First-principles data

Within HSE06, a complex of Nb on the Hf site and Lu on the Hf site in monoclinic hafnium dioxide (space group P2_1/c) (most stable geometry for each charge state) (remark: not checked against measurements) is found to have a relaxation volume (charge +1, Fermi level at the valence band top) of 1.7 Å³ and a relaxation volume (charge +1, Fermi level at the conduction band bottom) of 1.7 Å³.
A Br atom (bonded to 3 Mo of the surface) of adsorbed atomic Br on adsorbate-free Mo(110) (surface concentration Γ = 0.89 nm⁻²) was studied in PBEsol ΔSCF on r²SCAN+rVV10 geometries (remark: not checked against measurements), where its core-level Br 3d5/2 binding-energy shift (relative to Br bonded to H in gaseous HBr, after adding the adsorbate-free surface's work function) equals -2.89 eV.
Within optB88-vdW on rev-vdW-DF2 geometries, an ordered monolayer of the thiol C12H10S (R-SH → RS* + ½ H2, R = biphenyl-4-yl) on unfunctionalized NiAl(110) (surface density 4.33 molecules per nm², 2 in each cell) (remark: this kind of calculation missed its lab check; such changes were mostly too negative; noisy by about 0.05 eV) is found to have a change in work function on coating of -1.38 eV.
Within PBEsol, the band of the antisymmetric Si-N stretch of N bonded to Hf and two Si (one mode per cell) at the reacting site after the step N-H* + HfI4 → N-HfI3* + HI on β-Si3N4(0001) with 6.0 NH2 and 6.0 NH per nm² (1.5 nm² cell) (remark: the product may have lower forms) is found to have a mean length of the stretching bonds of 1.710 Å.
Within RPBE-D3//r²SCAN+rVV10, fluorinated α-Al2O3(1-102) (8.2 nm⁻² terminal F, 8.2 nm⁻² bridging F) with adsorbed NH2 (molecularly adsorbed at 0.82 per nm²) (remark: not checked against measurements; the surface is metastable, as it has a lower form; a bond of the surface opens) is found to have an adsorption energy (negative if bound) of -1.81 eV.
Within HSE06 ΔSCF on r²SCAN geometries, C on B's site next to C on N's site in h-BN (space group P63/mmc) (at the measured lattice, charge 0, atom: B with 2 N at 1.44 to 1.45 Å and 1 C at 1.50 Å, 1.5 Å from the defect) (remark: such values missed their lab check, which had only other elements) is found to have a core-level B 1s binding-energy shift (relative to the perfect crystal) of -1.20 eV.
A Rh interstitial in gallium(III) arsenide (GaAs) (total magnetic moment 1 μB for q = 0 and 0 μB for q = -1) was studied in r²SCAN, where its mass-weighted displacement ΔQ between the charge states (0/-1) equals 7.58 amu^½ Å and its largest displacement of an atom between the charge states (0/-1) equals 0.66 Å.
Within HSE06 (relaxed in HSE06) + transition-state theory with r²SCAN prefactors, interstitial H in amorphous In-Ga-Zn oxide (In:Ga:Zn = 4:2:3) (168-atom sample no. 5) (remark: a learned potential made the glass; the activation energy is too high, to judge by measurements) is found to have a log10 of the defect's diffusivity in cm²/s (charge +1, at 100 °C) of -19.8.
Within HSE06, Li interstitial near the amorphous Al2O3/amorphous InGaZn4O7 interface (1.3 Å into the amorphous Al2O3 from interface 1, bonded to 4 O at charge +1) (remark: one site in one model; shallow levels aren't counted) is found to have a stable charge across the gap of amorphous InGaZn4O7 of 1 e.
the reaction CH2CCH2O* → CHCCH2O* + H* on Co(0001) was studied in RPBE//rev-vdW-DF2 (remark: not checked against measurements), where its reaction energy (each species adsorbed separately) equals -0.51 eV.
A Ga atom (bonded to 4 O; 3.84 Å from the defect) at an O vacancy (charge +2; the missing O was bonded to 1 Ga and 3 Zn; nearest metals Ga at 2.1 Å, Zn at 2.2 Å, Zn at 2.3 Å, Zn at 2.4 Å and Zn at 3.7 Å) in amorphous Ga-Zn oxide (Ga:Zn = 1:1) was studied in LAK on r²SCAN geometries (remark: such values missed their lab check; a learned potential made the glass), where its quadrupole coupling C_Q of ⁷¹Ga equals 20.4 MHz.
Within PBEsol, P substituting for Si at the coincidence interface of Pnma NiSi(010) with Ta-terminated WC-type TaN(0001) (one solute atom per 1.42 nm², matched at 5:19 surface cells, rotated by 7.4°, TaN strained by 3.5% and -3%) (remark: the same calculation in r2SCAN missed its lab check; an idealized interface, with no sites tried inside the TaN; the conductor would break within itself first) is found to have a Rice-Wang change in the work of separation per solute atom (negative if embrittling) (solute on the TaN fracture surface) of -0.40 eV.
scandium trialuminide (Al3Sc) (space group Pm-3m) (L1₂, (001) plane, [110] shear direction, other stresses zero) was studied in r²SCAN (remark: past the first instability in r2SCAN), where its strain normal to the plane (at 24.5% shear strain) equals 7.1 %, its strain normal to the plane (at 28% shear strain) equals 8.6 %, its strain normal to the plane (at 31.5% shear strain) equals 10.3 % and its strain normal to the plane (at 35% shear strain) equals 12.2 %.
Within r²SCAN, an ordered alloy with Zr on 1 of 16 Cu sites in copper (Cu) (space group Fm-3m) (neutral Cu15Zr cell of space group Fmmm, uniaxial tension along [110], other stress components relaxed) is found to have a distance between the Cu-Cu neighbours that the load stretches most (at 0% tensile strain) of 2.511 Å, a distance between the Cu-Cu neighbours that the load stretches most (at 1% tensile strain) of 2.543 Å, a distance between the Cu-Cu neighbours that the load stretches most (at 2.5% tensile strain) of 2.593 Å, a distance between the Cu-Cu neighbours that the load stretches most (at 3.8% tensile strain) of 2.635 Å, a distance between the Cu-Cu neighbours that the load stretches most (at 4.4% tensile strain) of 2.657 Å and a distance between the Cu-Cu neighbours that the load stretches most (at 5% tensile strain) of 2.678 Å.
the reaction IrF6* → IrF5* + F* on Si-terminated IrSi(011) (axes b < a < c) precovered with 19.1 Ir per nm² (1.57 nm² cell) was studied in harmonic transition-state theory on rev-vdW-DF2 (remark: this method missed its lab check on clean surfaces' barriers; the surface itself rearranges; may be too fast, as any rise to the separated fragments isn't counted), where its log10 of the forward rate constant in s⁻¹ (200 °C) equals 11.9, its log10 of the forward rate constant in s⁻¹ (300 °C) equals 12.1, its log10 of the forward rate constant in s⁻¹ (400 °C) equals 12.2 and its log10 of the reaction probability per collision from the gas (300 °C) equals 0.0.
Within r²SCAN, an O atom (bonded to 1 Ga and 2 Zn; 3.05 Å from the defect) at interstitial H (charge -1; as a hydroxyl; nearest metals Ga at 2.3 Å, Zn at 2.4 Å, Zn at 2.5 Å, Zn at 2.6 Å and In at 2.6 Å) in a-InGaZnO4 (cooling rate 3 K/ps) (remark: not checked against measurements; a learned potential made the glass; it may ionize in a larger cell; metals trap two of the electrons, and in HSE06 such forms are almost never as stable as charge +1; without the cell's charged background, about 0.2 eV higher per unit of positive charge; with the core hole its sign may differ) is found to have an initial-state O 1s binding-energy shift (relative to its element's mean in the defect-free film) of 0.05 eV and an initial-state O 1s binding-energy shift (relative to the same atom without the defect) of 0.27 eV.
Within harmonic transition-state theory on rev-vdW-DF2, the step in which adsorbed Pt(CH3)2(CO)2 and adsorbed O react to give adsorbed Pt(CH3)2(CO) and adsorbed CO2 on Pt(111) (remark: this method missed its lab check on barriers) is found to have a log10 of the forward rate constant in s⁻¹ (200 °C, per site at unit coverages) of 2.1, a log10 of the forward rate constant in s⁻¹ (300 °C, per site at unit coverages) of 4.1, a log10 of the forward rate constant in s⁻¹ (400 °C, per site at unit coverages) of 5.4 and a log10 of the backward rate constant in s⁻¹ (300 °C, per site at unit coverages) of -1.9.
Within HSE06, a complex of Cl on the C site and a C antisite on the Si site in 4H-silicon carbide (4H polytype, charge 0, spin 1/2, on the hexagonal site of C and the quasi-cubic site of Si, about Cs symmetry, nucleus: Si with 4 C at 1.88 to 1.91 Å and 1 Si at 2.65 Å, 2.65 Å from the atom with the most spin, mean of 2 alike) (remark: the isotropic part lacks core polarization) is found to have an isotropic ²⁹Si hyperfine coupling a of -20.6 MHz and an axial ²⁹Si hyperfine coupling b (A∥ = a + 2b) of -1.24 MHz.
cleavage of nitrogen from surface-bound CH2N, with CH2 and N both staying adsorbed, on Ni2Al3(10-11) terminated by aluminum was studied in RPBE//rev-vdW-DF2 (remark: not checked against measurements), where its reaction energy (each species adsorbed separately) equals -1.25 eV.
The band of the antisymmetric C-H stretch of CH3 bonded to Si (6 modes per cell) at the reacting site before the step SiMe3* → SiMe2* + Me* (earlier: SiMe3(NMe2) dissociates at its bond to NMe2) on adsorbate-free Ir(111) (A_cell = 1.0 nm²) was studied in r²SCAN+rVV10 (remark: such values missed their lab check in r2SCAN+rVV10), where its harmonic wavenumber (intensity-weighted mean) equals 3070 cm-1, its anharmonic wavenumber (Morse estimate) equals 2940 cm-1 and its harmonic wavenumber with D in place of H equals 2269 cm-1.
A complex of substitutional In and substitutional Ga in germanium (Ge) (total magnetic moment 0 μB for q = 0 and 1 μB for q = -1) was studied in HISS (remark: the pair isn't bound at some charges; this method missed its lab check), where its transition level above valence band (0/-1) equals 0.24 eV and its transition level below conduction band (0/-1) equals 0.82 eV.
Within PBEsol, a free-standing 0.61 nm diameter [110] nanowire of nickel (Ni) (space group Fm-3m) (7 atoms/cell) is found to have a largest atomic magnetic moment of 0.76 μB and a net sum of the atomic magnetic moments (per 7-atom cell) of 5.32 μB.
AlN in the layered hexagonal phase constrained flat, with anion-site O at 6.25% and compensating cation vacancies at 2.08% of cation sites (clamped to the wurtzite phase's (0001) plane at +3% biaxial strain, Al47N45O3 cell) was studied in HSE06 on r²SCAN+rVV10 geometries (remark: not checked against measurements), where its highest filled level relative to the wurtzite film's (aligned at the anions) equals 0.34 eV and its lowest empty level relative to the wurtzite film's (aligned at the anions) equals 0.92 eV.
Within RPBE at r²SCAN's lattice, Ga on Ge's site next to Si on Ge's site in rutile GeO2 (space group P42/mnm) (charge -1, C2v symmetry, atom: the defect's Si, with 6 O as neighbours) is found to have a single-atom (Einstein) wavenumber (stiffest axis, with all other atoms held) of 579 cm-1.